First-principles data

[LAK on r²SCAN geometries] amorphous gallium-zinc oxide (5:1 Ga:Zn), O atom (of a hydroxyl; neighbours Ga at 1.86 Å (which has 5 O), Ga at 1.94 Å (5 O); H at 0.997 Å; 1.0 Å from the defect) at interstitial H (charge +1; as a hydroxyl; nearest metals Ga at 2.3 Å, Ga at 2.3 Å, Ga at 2.5 Å, Ga at 3.3 Å and Ga at 3.3 Å) (remark: such values missed their lab check; a learned potential made the glass): ¹⁷O QCC (C_Q) = 6.49 MHz, quadrupolar asymmetry = 0.61
[LAK on r²SCAN geometries] amorphous indium-zinc oxide (1:5 In:Zn), O atom (bonded to 1 In and 3 Zn; to 1 In and 4 Zn without the defect; 2.87 Å from the defect) at an O vacancy holding one H (charge +1; as H on metal; the missing O was bonded to 1 In and 3 Zn; nearest metals Zn at 2.0 Å, Zn at 2.2 Å, In at 2.6 Å, Zn at 2.7 Å and Zn at 3.2 Å) (remark: such values missed their lab check; a learned potential made the glass): ¹⁷O QCC (C_Q) = -4.08 MHz